Calculated properties

At the HSE06 level, trigonal Sr2MgSe3 (P-3m1) (same cell size and shape as Sr2MgS3) shows a calculated band gap of 2.72 eV.

At the r2SCAN level, tetragonal CuBiOTe (P4/nmm) (uniaxial strain ε = -0.75% along [100]) (remark: doubtful: the gap is so narrow that the bands may be crossed or inverted) shows a calculated smallest direct gap of 0.366 eV.

According to HSE06, MnSnF6 (Fm-3m) (remark: not the ground state) has a density of 3.519 g/cm³, a mean distance to the nearest neighbour of 1.986 Å, a lattice constant a of 8.158 Å and a mean distance from the Sn site to its 6 nearest neighbours of 1.968 Å. Experiment gives MnSnF6 (LiSbF6 type, R-3) a density of 3.99 g/cm³ (from X-ray cell).

At the HSE06 level, L21 ZrCu2In shows a density of states within about 0.2 eV of the Fermi level of 0.268 states/eV per atom and a mean Fermi velocity of 8.569 10⁵ m/s.

At the PET-OMAD-S (machine-learned potential) level, rhombohedral Pb3SnTe4 (R-3m) shows a lowest optical phonon at the zone centre (negative if imaginary) of 38.96 cm⁻¹.

At the PBEsol level, CdAu2GeS2Se2 (C2) shows a hole mass (harmonic mean over directions) of 0.391 m_e, a shear modulus (Hill average) of 9.59 GPa, a Young's modulus (Hill average) of 24.64 GPa, a Poisson's ratio (Hill average) of 0.285 and a longitudinal speed of sound in a polycrystal of 2.146 km/s.

At the PBEsol level, monoclinic Hg2Zn2Se3Te (Cm) shows an energy of formation of -0.37 eV/atom.

At the HSE06+BSE level, orthorhombic boron nitride (Fmm2) ((010) biaxial strain, ε = -1%) shows a binding energy of the lowest direct exciton of 0.729 eV, an energy of the lowest bright exciton of 5.149 eV and a refractive index at 589 nm with excitons of 2.192. In experiments on unstrained BN (hexagonal, P63/mmc), the exciton binding energy is 130 meV. In experiments on unstrained BN (phase not stated), the refractive index is 2.117 (at 589 nm, 4-coordinate polymorph).